First-principles data

With r²SCAN+rVV10, we obtain for Cl2InNa (space group P4/mmm) a volumetric mass density of 3.12 g/cm³, a formation energy ΔE_cp relative to the most competing phases of 123 meV/atom and an energy of cohesion of 3.06 eV atom⁻¹. With r2SCAN, we obtain for InO8Sb2Y (space group P2) a volumetric mass density of 6.38 g/cm³, a formation energy ΔE_cp relative to the most competing phases of 31 meV/atom and an energy of cohesion of 5.01 eV atom⁻¹. With r²SCAN+U, we obtain for barium hexafluoronickelate(IV) (space group R-3m) a volumetric mass density of 4.78 g/cm³ and a formation energy ΔE_cp relative to the most competing phases of -99 meV/atom. Calculations on Hf5Ni3Sb5Tc2 (space group C2) with r2SCAN yield a volumetric mass density of 10.50 g/cm³, a formation energy ΔE_cp relative to the most competing phases of 12 meV/atom, an energy of cohesion of 5.32 eV atom⁻¹ and a DOS(E_F) of 0.62 per eV per atom. Calculations on ZrWTc2 (space group Fm-3m) with r2SCAN yield a volumetric mass density of 12.10 g/cm³, a formation energy ΔE_cp relative to the most competing phases of -39 meV/atom, an energy of cohesion of 6.85 eV atom⁻¹ and a DOS(E_F) of 0.28 per eV per atom. Calculations on NaUVO6 (space group Cmcm) with r²SCAN+rVV10 yield a volumetric mass density of 4.64 g/cm³, a formation energy ΔE_cp relative to the most competing phases of 18 meV/atom and an energy of cohesion of 6.09 eV atom⁻¹. With PBEsol, we obtain for ReSb2Zr6 (space group P-62m) a volumetric mass density of 8.48 g/cm³ and a DOS(E_F) of 1.13 per eV per atom. With r²SCAN+rVV10, we obtain for AsAuK2 (space group Cmme) a volumetric mass density of 4.78 g/cm³ and an energy of cohesion of 2.68 eV atom⁻¹. Calculations on IrRhSc2 (space group Fm-3m) with r2SCAN yield a volumetric mass density of 9.64 g/cm³, a formation energy ΔE_cp relative to the most competing phases of -8 meV/atom and a DOS(E_F) of 0.27 per eV per atom. Calculations on NaSbBr2F2 (space group Cmm2) with r2SCAN yield a volumetric mass density of 3.72 g/cm³, a formation energy ΔE_cp relative to the most competing phases of 86 meV/atom and an energy of cohesion of 3.13 eV atom⁻¹. With r2SCAN, we obtain for B3MoSc (space group Cmcm) a volumetric mass density of 5.79 g/cm³, a formation energy ΔE_cp relative to the most competing phases of 40 meV/atom, an energy of cohesion of 6.40 eV atom⁻¹ and a DOS(E_F) of 0.18 per eV per atom. Calculations on Li2MgSn2 (space group I4/mmm) with r2SCAN yield a volumetric mass density of 4.47 g/cm³, a formation energy ΔE_cp relative to the most competing phases of 92 meV/atom, an energy of cohesion of 2.52 eV atom⁻¹ and a DOS(E_F) of 0.22 per eV per atom.